DFT results

Formula & Space group & Functional & Remark & Aggregate compressional wave velocity V$_{P}$ [km/s] & Polycrystalline transverse sound velocity [km/s] & Debye temperature from elastic constants [K] \\
\hline
Ca3MgAg5La3 & Imm2 & r2SCAN & - & 3.533 & 1.811 & 201.3 \\
Sr2AuBi & Fm-3m & PET-OMAD-S (machine-learned potential) & - & 2.913 & 1.650 & 175.5 \\
Cs$_{2}$CdSnI$_{6}$ (cesium cadmium tin iodide) & Fm$\bar{3}$m & PET-OMat-S (machine-learned potential) & - & 2.371 & 1.204 & 111.5 \\
Mg$_{2}$Cd$_{2}$S$_{3}$Se & Cm & PBEsol & - & 4.543 & 2.085 & 241.0 \\
VCr$_{3}$Se$_{3}$S$_{3}$ & P1 & PBEsol & not the ground state & 5.138 & 3.142 & 398.3 \\
Y-Hf-In compound Y$_{2}$HfIn$_{2}$ & Immm & PBEsol & - & 3.998 & 2.202 & 246.4 \\
Y$_{6}$Si$_{3}$TeS$_{2}$ & C2/m & PBEsol & - & 5.408 & 3.087 & 356.9 \\
BaSrCrTaO$_{6}$ & F$\bar{4}$3m & Hartree-Fock & not the ground state & 7.055 & 4.199 & 587.9 \\
Sc$_{3}$AlO (scandium aluminum oxide) & Pm$\bar{3}$m & PET-OMAD-S (machine-learned potential) & - & 7.207 & 4.330 & 562.0 \\
MgAlInS$_{4}$ (magnesium aluminum indium sulfide) & P222 & PBEsol & - & 4.704 & 2.499 & 292.1 \\
Ag-Au-In compound AgAuIn$_{2}$ & Amm2 & PBEsol & - & 3.182 & 1.438 & 176.6 \\
BaPbGe$_{2}$O$_{6}$ & Fm$\bar{3}$m & PBEsol & - & 6.208 & 3.701 & 538.3 \\